According to r2SCAN+rVV10 with independent particles and HSE06's gap, monoclinic NaS₂Sb (space group C2/c, No. 15) has an electronic contribution to the relative permittivity at the independent-particle level of 7.80, a polarization anisotropy of the absorption onset of 0.71 eV, a theoretical maximum solar cell efficiency for a film 500 nm thick of 23.2 % and an α(589 nm) of 4.37 per μm.
At the r2SCAN+rVV10 level, ScZnSi (space group P-6m2) shows a net magnetization of 0.0 μB per atom.
According to r2SCAN with independent particles and HSE06's gap, where absorption reaches 1 per μm, Ge2SiC3 (space group Cmc21) (gap: HSE06, wavelength: 589, thickness: 500) has an optical absorption edge taken at α = 1 μm⁻¹ of 4.70 eV.
According to r²SCAN, Au₅Cd (space group P6̄2m, No. 189) has a calculated density of 17.00 g cm⁻³, an energy relative to the most stable decomposition products of 3 meV/atom, a crystal binding energy relative to isolated atoms of 3.13 eV/atom and a density of states at the Fermi level of 0.26 per eV per atom.
According to r²SCAN, Rb₂Te (space group P6₃/mmc, No. 194) has a formation energy of -1.2 eV/atom.
According to HSE, ThTe2I2 (space group C2/m) has a calculated direct band gap of 1.28 eV.
At the r²SCAN level, KNO (space group P21/m) (remark: without LO-TO splitting) shows a highest-frequency Γ mode without LO–TO splitting of 1332 cm-1.
At the r2SCAN+rVV10, averaged at 300 K level, rhombohedral K₂O₃Sn₂ (space group R3̄m, No. 166) shows a mean hole effective mass mh* of 0.23 m_0.
At the r²SCAN level, Mg3Ga5 (space group P4/mmm) shows a mean atomic volume of 18 Å3/atom.
According to HSE, AsITe₄ (space group P3m1, No. 156) has a calculated energy gap of 0.7 eV.
According to r2SCAN+U+rVV10, averaged at 300 K, Br₂Mn (space group P3̄m1, No. 164) has a mean hole effective mass mh* of 2.40 m_0.
According to r2SCAN, for the best-conducting or the mean polarisation, Ca₂CdPt₂ (space group Immm, No. 71) has a lowest plasmon resonance energy (max-conductivity or avg. polarization) of 10.22 eV.
At the DFT-LDA level, orthorhombic IrSi shows a 1/α at 30.4 nm (TDDFT) of 18.3 nm, a 1/α at 58.4 nm (TDDFT) of 7.8 nm, a TDDFT reflectance at 30.4 nm of 1.22 % and a TDDFT reflectance at 58.4 nm of 26.1 %.
At the r²SCAN level, Li6BeO4 (space group P-4m2) shows a formation energy of -2.0 eV/atom.
According to PBEsol, for the best-conducting or the mean polarisation, CCd₆Sc₂Sn (space group R3̄m, No. 166) (wavelength: 600, thickness: 10) has a lowest plasmon resonance energy (max-conductivity or avg. polarization) of 8.80 eV.
According to r²SCAN, CeS₂ (space group Fm3̄m, No. 225) has a formation energy of -2.0 eV/atom. Experimentally, CeS2 (phase not stated) has a formation enthalpy of -153.9 kcal/mol (298 K).